formula & space group & theory & result \\
\hline
CoIr2Nb & P4/mmm, #123 & DFT-r2SCAN & Debye temperature from elastic constants 466.4 K \\
BSe & P-3m1 & r²SCAN+D3(BJ) & lattice constant a 3.252 Å; lattice parameter c 7.153 Å; crystal density 4.552 g/cm^3; average nearest-neighbor distance 1.885 Å \\
Co2CrGaO6 & R3 & vdW-DF-C09 & magnetic moment per atom 0.3 μB per atom \\
Co2SbO6 & P-31m, #162 & PET-OMat-S (machine-learned potential) & modulus of rigidity (Hill average) 108.4 GPa; Young's modulus (Voigt–Reuss–Hill average) 275.9 GPa; elastic modulus C11 337.2 GPa; elastic modulus C12 137.0 GPa; elastic modulus C13 147.3 GPa; elastic modulus C33 288.7 GPa \\